We ran LAK ΔSCF on r2SCAN geometries on an O atom (of a hydroxyl; neighbours Ga at 1.85 Å (which has 4 O), In at 2.27 Å (6 O), In at 2.40 Å (6 O); H at 0.977 Å; 0.98 Å from the defect) at interstitial H (charge -1; as a hydroxyl; nearest metals Ga at 2.3 Å, In at 2.6 Å, In at 2.8 Å, Ga at 3.0 Å and In at 3.3 Å) in amorphous In-Ga oxide (In:Ga = 3:1) (remark: a learned potential made the glass; the structure isn't a minimum in HSE06; it may ionize in a larger cell; metals trap two of the electrons, and in HSE06 such forms are almost never as stable as charge +1; includes a lasting rearrangement of the glass; without the cell's charged background, about 0.2 eV higher per unit of positive charge) and found that its core-electron binding energy shift ΔCEBE of O 1s from the O mean in the defect-free film is 2.01 eV.

We ran r2SCAN ΔSCF on an O atom (neighbours Ga at 1.78 Å (which has 4 O), Ga at 1.89 Å (4 O), Zn at 1.93 Å (4 O); 3.51 Å from the defect) at an O vacancy with one H 4.2 Å away (charge -1; as H on metal; the missing O was bonded to 2 In and 1 Zn; the metals nearest to the vacant site are In at 1.6 Å, In at 1.8 Å, Zn at 2.2 Å, Zn at 2.6 Å and In at 3.4 Å) in a-InGaZnO4 at a low density of 5.24 g/cm³ (remark: not checked against measurements; a learned potential made the glass; metals trap two of the electrons, and in HSE06 such forms are almost never as stable as charge +1; without the cell's charged background, about 0.2 eV higher per unit of positive charge) and found that its core-electron binding energy shift ΔCEBE of O 1s from the O mean in the defect-free film is -0.08 eV.

We ran r2SCAN ΔSCF on HSE06 geometries on an O atom (bonded to 1 Si at 1.64 Å and 2 In at 2.13 to 2.34 Å; 2.8 Å from the defect's centre; 0.1 Å into the amorphous SiO2 from the interface) at an O vacancy with added NH (charge 0; 1.6 Å into the amorphous InGaZnO4 from the interface) in a stack of amorphous SiO2 on amorphous InGaZnO4 (remark: atoms' shifts narrowly missed their lab check; one small model of the interface; includes this model's interface dipole) and found that its O 1s binding energy shift relative to the average inside the defect-free amorphous InGaZnO4 is 0.95 eV.

When an O atom (bonded to 1 Zn at 1.95 Å and 2 Hf at 2.09 to 2.16 Å; 3.1 Å from the defect's centre; 0.2 Å into the amorphous HfO2 from the interface) at interstitial O (charge -2; 0.8 Å into the amorphous In3GaZn2O8 from the interface) in a stack of non-crystalline HfO2 layer over a non-crystalline In3GaZn2O8 underlayer is calculated with HSE06 ΔSCF (remark: atoms' shifts narrowly missed their lab check; one small model of the interface; includes a wider rearrangement of the stack), the O 1s BE shift vs. the same atom without the defect is -0.26 eV.

When an O atom (in ClMoO2; bonded to Mo; one of 2 alike) of the adsorbed product of the step C-H* + MoO2Cl2 → C-MoO2Cl* + HCl on monolayer-H-terminated diamond(111) (one H per top C) (1.14 nm⁻² coverage) is calculated with HSE06 ΔSCF on r2SCAN+rVV10 geometries (remark: not checked against measurements; the product may have lower forms; less sure, as electrons probably drifted into a level that the hole pulls down), the O 1s binding energy shift relative to O bonded to Mo in gas-phase MoO2Cl2 is -3.33 eV.

When an O atom (in NO; bonded to N) of reacted NO (inserted into a surface Si-Si bond) on H-terminated Si(100)-(2×1) (one H per dimer atom) (0.85 nm⁻² coverage) is calculated with PBEsol ΔSCF on r2SCAN+rVV10 geometries (remark: not checked against measurements; other products may be lower; less sure, as electrons probably drifted into a level that the hole pulls down; about the mean of a spin-split line), the EB(O 1s) − EB(O 1s of O bonded to 2 H in gas-phase H2O) is -5.07 eV.

We ran r2SCAN ΔSCF on HSE06 geometries on an O atom (bonded to 3 Al at 1.79 to 1.94 Å; 2.8 Å from the defect's centre; 4.5 Å into the amorphous Al2O3 from the interface) at an O vacancy with added N (charge -1; 2.6 Å into the amorphous Al2O3 from the interface) in a stack of non-crystalline Al2O3 layer over a non-crystalline InGaZnO4 underlayer (remark: atoms' shifts narrowly missed their lab check; one small model of the interface; includes a wider rearrangement of the stack) and found that its O 1s binding energy shift relative to the average inside the defect-free amorphous Al2O3 is -0.19 eV.

When Sr on La's site next to a vacancy of O in rhombohedral LaAlO3 in R-3c (charge +1, atom: O with 2 Al at 1.86 to 1.95 Å, 3 La at 2.65 to 2.70 Å and 1 Sr at 2.78 Å, 2.6 Å from the defect) is calculated with HSE06 ΔSCF on r2SCAN geometries (remark: such values missed their lab check), the change in oxygen 1s binding energy from its perfect-crystal value is 0.28 eV.

When an O atom (bonded to 2 Si at 1.62 to 1.65 Å with an angle of 141°; 1.9 Å from the defect's centre; 3.3 Å into the amorphous SiO2 from the electrode's outer plane) at an O vacancy (1.7 Å into the amorphous SiO2 from the electrode's outer plane) in a stack of amorphous SiO2 between W(110) electrodes with 1.8 more O per nm² is calculated with LAK ΔSCF on r2SCAN geometries (remark: atoms' shifts narrowly missed their lab check; one small model of the interface; the stack has a lower, rebuilt form; the shift's zero is unsure by a few tenths of an eV), the ΔEB(O 1s) relative to the mean EB 3 to 5.5 Å from the metal in amorphous SiO2 without the defect is -0.68 eV.

When an O atom (in C2F3O2; bonded to C, and to Hf of the surface; one of 2 alike) of reacted CF3COOH (split into C2F3O2 (on Hf) and H (on O)) on pristine monoclinic HfO2(-111) (0.76 nm⁻² coverage) is calculated with HSE06 ΔSCF on r2SCAN+rVV10 geometries (remark: not checked against measurements; other products may be lower), the O 1s binding energy shift relative to O bonded to C in gas-phase CF3COOH is -1.79 eV.

We ran HSE06 ΔSCF on r2SCAN+rVV10 geometries on an O atom (in O4Ru; bonded to Ru, and to 2 Ge of the surface) of reacted RuO4 (inserted into a surface bond) on Cl-terminated Ge(100)-(2×1) (one Cl per dimer atom) (0.78 nm⁻² coverage) (remark: not checked against measurements; other products may be lower) and found that its O 1s binding energy shift relative to O bonded to Ru in gas-phase RuO4 is -2.33 eV.

We ran r2SCAN ΔSCF on an O atom (neighbours In at 2.04 Å (which has 5 O), In at 2.10 Å (5 O), In at 2.10 Å (5 O); 3.03 Å from the defect) at an O vacancy (charge +2; the missing O was bonded to 4 In and 1 Zn; nearest metals Zn at 2.3 Å, In at 2.4 Å, In at 2.4 Å, In at 2.5 Å and In at 2.8 Å) in amorphous In-Zn oxide (In:Zn = 2:1) (remark: not checked against measurements; a learned potential made the glass; includes a lasting rearrangement of the glass; without the cell's charged background, about 0.2 eV higher per unit of positive charge) and found that its core-electron binding energy shift ΔCEBE of O 1s from the O mean in the defect-free film is -0.21 eV.